Calculated properties

| formula | space group | system | functional | remark | result |
|---|---|---|---|---|---|
| ordered In₀.₂₅Al₀.₂₅Ga₀.₅P | Amm2, orthorhombic | - | DFT-HSE06 | - | lowest zone-centre optic mode frequency (negative when imaginary) 68.65 1/cm |
| Pt₂CuAl | I4/mmm, tetragonal | - | DFT-r2SCAN | - | E_f -0.77 eV/atom |
| NbZn₂Mg | P4/mmm, tetragonal | - | MS2 | doubtful: it includes the strain energy of another functional's geometry | E_f -0.06 eV/atom |
| YSn₂N₃ | P3̄m1, trigonal | - | DFT-r2SCAN | - | lowest zone-centre optic mode frequency (negative when imaginary) -545.2 1/cm |
| Zn5S3SeTe | R3m | +3% biaxial strain in the (10-10) plane | HSE12s | - | volume per atom 23.1 Å³ per atom |
| BeZn₄Se₃Te₂ | Imm2, orthorhombic | -1.5% uniaxial strain along [010] | DFT-r2SCAN | - | a 4.066 Å; unit cell dimension b 4.014 Å; c lattice constant 28.98 Å; crystallographic density D_x 5.355 g/cm^3; mean nearest-neighbor separation 2.460 Å; min. Zn–1NN distance 2.455 Å |
| ordered Cs₀.₅Rb₀.₅NaTiO₃ | Amm2, orthorhombic | - | DFT (LDA) | doubtful: the cell and its end members may not have kept one structure | ΔE_mix vs. Cmcm CsNaTiO₃ and Cmcm RbNaTiO₃ 1.063 meV atom⁻¹ |
| Sr4GeSe5 | I4 | - | DFT-HSE06 | - | calculated minimum direct energy gap 3.280 eV |
| Na₂HgS₂ | I4/mmm, tetragonal | on the lattice of Na2HgSe2 | DFT-r2SCAN | without LO-TO splitting | top zone-centre optical mode 350 1/cm |
| NaLiZnPbSe₄ | Pc, monoclinic | - | DFT-HSE06 | - | calculated band gap E_g 1.65 eV |
| TiNiCuIn | F4̄3m, cubic | - | HSEsol | - | volume per atom 14.0 Å³ per atom |
| ordered In₀.₆Al₀.₄As₀.₈Sb₀.₂ | R3m, rhombohedral | - | DFT-r2SCAN | - | a 4.254 Å; c lattice constant 52.46 Å; crystallographic density D_x 4.968 g/cm^3; mean nearest-neighbor separation 2.573 Å |
| AlPSSe3 | P1 | - | r2SCANh | - | calculated minimum direct energy gap 2.706 eV |
| Zr₄TiZn | P4/mmm, tetragonal | - | PET-OMat-S (machine-learned potential) | without LO-TO splitting | top zone-centre optical mode 202 1/cm |
| CuSnSb | Pmn2₁, orthorhombic | - | DFT (LDA) | - | N(E) within ~0.2 eV of E_F 0.413 states/eV per atom |
| Ag₂HgSnS₂Se₂ | Fmm2, orthorhombic | - | DFT-PBEsol | - | bulk modulus 57 GPa |
| Ti₂RhAl₈ | P4/mmm, tetragonal | - | SevenNet-0 (machine-learned potential) | - | E_f -0.56 eV/atom |
| HfTaNbIr | F4̄3m, cubic | - | WC | - | E_f -0.45 eV/atom |
| ordered Ge₀.₅SiSn₀.₅C | P3m1, trigonal | +1.8% shear strain between [1-100] and [11-20] | DFT-PBEsol | doubtful: the k-mesh, or the interpolation on it, may be too coarse | dimensionless electron–phonon coupling λ_el-ph 0.336 |
| ordered Mg₀.₂₅Cd₀.₂₅Zn₀.₅S | P4̄2m, tetragonal | - | DFT-r2SCAN | - | reciprocal of the direction-averaged inverse hole effective mass 0.479 m0 |
| Al₂SSe₂ | Cc, monoclinic | +1% biaxial strain in the (010) plane | DFT (LDA) | - | volume per atom 23.2 Å³ per atom |
| AuAgCl6 | P312 | +3.38% shear strain between [0001] and [1-100] | MACE-MPA-0 (machine-learned potential) | - | lowest zone-centre optic mode frequency (negative when imaginary) 57.23 1/cm |
| Ta₃V₂ | I4/mmm, tetragonal | - | DFT-r2SCAN | - | calculated band gap E_g 0.00 eV |
| CdZn₅O₆ | C222, orthorhombic | on the lattice of MgZn5O6 | DFT-r2SCAN | - | calculated minimum direct energy gap 0.868 eV |